Computed values

We ran ωB97M-V/SMD//B3LYP-D4 with no outer waters on aqueous [Ce(C2H7O7P2)(H2O)6]²⁺ (square antiprismatic, doublet, ligand bound by 2 phosphoryl O, protonated at alcohol O and phosphoryl O ×3; ligand, in any protonation state: 1-hydroxyethane-1,1-diphosphonate) and found that its net atomic charge of cerium from intrinsic atomic orbitals is 1.50 e, its q_IAO(1-hydroxyethane-1,1-diphosphonate) is -0.40 e, its mean net charge per inner-sphere water molecule in the intrinsic atomic orbital basis is 0.15 e, its IAO charge on the most positive H is 0.451 e and its spin population at the Ce center is 1.00.
When aqueous [Ce(C6H5O7)(OH)(H2O)4] (square antiprismatic, singlet, ligand bound by 1 alcohol O and 2 carboxyl O, protonated at carboxyl O; ligand, in any protonation state: citrate) is calculated with ωB97M-V/SMD//B3LYP-D4 with no outer waters, the net atomic charge of cerium from intrinsic atomic orbitals is 1.33 e, the IAO charge on the citrate ligand is -1.74 e, the mean net charge per inner-sphere water molecule in the intrinsic atomic orbital basis is 0.18 e, the IAO charge on the hydroxide ligand is -0.29 e and the IAO charge on the most positive H is 0.431 e.